Computed values

ZnO (space group P63mc), interstitial H at the prismatic stacking fault on (11-20), with a shift of 1/2[1-101], charge +1
functional: r2SCAN
hydrogen Bader net charge at the most energetically favourable site within the fault: 0.56 e
dNN(H), lowest-energy fault site: 0.973 Å
Bader charge of H far from the fault: 0.53 e
H nearest-neighbour distance far from the fault plane: 0.965 Å

bare Mo(110), one impact of a neutral 25 eV F atom, incident along the normal, on a line that passes 0.87 Å from Mo at the top and 0.84 Å from Mo 2.1 Å below the top, slab at 0 K
functional: r2SCAN molecular dynamics
remark: one trajectory, not a mean
final kinetic energy of the remaining atoms after 326 fs: 4.53 eV
increase in potential energy at the end of the 326 fs run: 5.59 eV
E_diss (damping into the surrounding solid, end of the 326 fs run): 4.85 eV

amorphous InGaZnO4 bearing 6.9 OH groups per square nanometer, Ga atom (in CH4GaO; bonded to C and O, and to 2 O of the surface) of the adsorbed product of the step O-GaMe2* + H2O → O-GaMe(OH)* + CH4 (earlier: GaMe3 binds at O-H and loses Me as CH4), coverage 0.86 per nm²
functional: r2SCAN+rVV10
remark: one small patch, and a learned potential made the glass; the surface is metastable, as it has a lower form; the product may have lower forms
length of the Ga–C bond: 1.93 Å
length of the Ga–O bond: 1.99 Å
shortest adsorbate–surface Ga–O distance: 1.84 Å
d_max(Ga–O) to the surface: 1.87 Å
height along the surface normal, measured from the adsorbate-free slab's topmost heavy atom: 0.8 Å

CsCl-type NiAl(110)/6.9 Cl atoms per nm²/CsCl-type NiAl(110) junction, listed from the bottom up, close-packed rows parallel
functional: r2SCAN
remark: this method missed its lab check; an idealized interface; a small or negative work is unsure
work of separation along the weakest cleavage plane: 0.07 J m⁻²

gaseous TiF2Cl, name: chlorodifluorotitanium
functional: ωB97M-V//ωB97X-D3(BJ)
first vertical ionization energy: 9.73 eV

amorphous SiO2 slab bearing 4.1 OH per square nanometer of surface, band of the C-H stretch of CH2 bonded to C and N (the higher in wavenumber of 2 such; one mode per cell) at the reacting site before the step O-H* + O-Hf(NEtMe)3* → (O)2Hf(NEtMe)2* + HNEtMe (earlier: Hf(NEtMe)4 binds at O-H and loses NEtMe as HNEtMe), 1.5 nm² cell
functional: PBEsol
remark: not checked against measurements; one small patch, and a learned potential made the glass; rough, from few k-points
integrated IR absorption intensity per cell, summed over both in-plane polarisations: 0.4 km/mol

gas-phase DEA reaction SiH2ClBr + e⁻ → SiHClBr + H⁻
functional: ωB97M-V//ωB97X-D3(BJ)
remark: not checked against measurements
Eth (thermochemical, 0 K): 3.10 eV

amorphous Si3N4 with 4.3 NH2 and 4.3 NH per nm², reaction [C2H3O2]* + Ru(EtCp)(NC4H4) → EtCp* + [C2H3O2]Ru(NC4H4) (Ru(EtCp)(NC4H4) = (ethylcyclopentadienyl)(pyrrolyl)ruthenium) at a full inhibitor layer of acetic acid (bound by AcOH + NH2* → C2H3O2* + NH3; 4.3 per nm²), 1.16 nm² cell
functional: optB88-vdW//r2SCAN+rVV10
remark: not checked against measurements; from a constrained structure, not a true saddle; its edge-sharing tetrahedra may be unusually reactive; one patch of a glass that a learned potential made; the slab has a lower form
ETS relative to the separated reactants: 4.42 eV
surface reaction barrier starting from the adsorbed state: 5.47 eV